Q: What does PBE0-D3(BJ)/SMD//B3LYP-D4 give for aqueous F⁻ attack on cluster-modeled low-k organosilicate (Si(CH<sub>3</sub>)<sub>2</sub>F-OSiH<sub>3</sub>) with Si-O bond rupture (extra explicit waters: 3, etchant: 1 M, mechanism: associative) (remark: this method missed its lab check; the change with temperature is unreliable)?
A: The log10 k (Eyring, per bond, k in s⁻¹, 80 °C, 1 M etchant) is 0.1.

Q: What does rev-vdW-DF2//r²SCAN+rVV10 give for the etch step HF(g) → F (on 1 Ga) + H (on 1 O) (HF splitting its H-F bond, starting over Ga and O) on bare β-Ga<sub>2</sub>O<sub>3</sub>(010) slab (A<sub>cell</sub> = 1.37 nm²) (remark: not checked against measurements; the surface is metastable, as it has a lower form)?
A: The ΔE (separated reactants → product) is -1.94 eV and the energy of the same dissociation (from the separated reactants to its lowest product found, which may be bonded otherwise than in the equation) is -2.17 eV.